Computed values

Formula, Case, Method, Remark, Activation barrier (from the adsorbed state) [eV], Transition-state energy (relative to the separated reactants) [eV], Reverse barrier [eV], Overall barrier (largest rise from any state to a later one) [eV]
"hydrogen-passivated (2×1) reconstruction of the silicon (001) surface, outside the reaction site", "reaction Si3H8(g) → Si2H5* + SiH3* (dissociative adsorption) at the two atoms of one dimer (bare Si and bare Si), 2.36 nm² simulation cell", HSE06-D3(BJ)//r²SCAN+rVV10 with a ωB97M-V cluster correction, r2SCAN+rVV10 missed its lab check on barriers; a lower path may exist, 0.81, 0.04, 2.99, 0.81